Crystal	System	Functional	Remark	Arrhenius activation energy of the reaction from the adsorbed state (250 °C) [eV]	Log10 of the rate constant of the reaction from the adsorbed state in s⁻¹ (250 °C)	Log10 of the reverse rate constant in s⁻¹ (250 °C)	Arrhenius activation energy of desorption of the gaseous product (250 °C) [eV]	Log10 of the rate constant of desorption of the gaseous product in s⁻¹ (250 °C)	Log10 of the reaction probability per collision (250 °C)
a-SiO<sub>2</sub> slab with 4.1 surface OH per nm²	reaction O-H* + HfI4 → O-HfI3* + HI at a full inhibitor layer of (dimethylamino)trimethylsilane (bound by SiMe3(NMe2) + H* → SiC3H9* + C2H7N; 2.8 per nm²), less one molecule per cell,, 1.45 nm² periodic slab, gas held at 10 Pa	transition-state theory on HSE06-D3(BJ)//r2SCAN+rVV10	not checked against measurements; one patch of a glass that a learned potential made; the slab has a lower form; with estimated vibrations	0.74	6.0	8.5	0.37	11.5	-1.9